Calculated properties

With r2SCAN, we obtain for the 96 O atoms in amorphous InGaZnO_x (In/Ga/Zn molar ratio 1/3/2) (defect-free, quenched sample 6) (remark: such values missed their lab check; a learned potential made the glass) a site-averaged absolute value of C_Q for ¹⁷O (all O sites) of 4.14 MHz, a mean abs(C_Q) of ¹⁷O (59 sites, O–metal CN = 3) of 4.91 MHz and a mean abs(C_Q) of ¹⁷O (37 sites, O–metal CN = 4) of 2.91 MHz.
With r2SCAN, we obtain for the 102 O atoms in amorphous Ga-Zn-O with Ga:Zn = 5:1 (defect-free, quenched sample 5) (remark: such values missed their lab check; a learned potential made the glass) a site-averaged absolute value of C_Q for ¹⁷O (all O sites) of 5.01 MHz, a mean abs(C_Q) of ¹⁷O (89 sites, O–metal CN = 3) of 5.28 MHz and a mean abs(C_Q) of ¹⁷O (11 sites, O–metal CN = 4) of 2.85 MHz.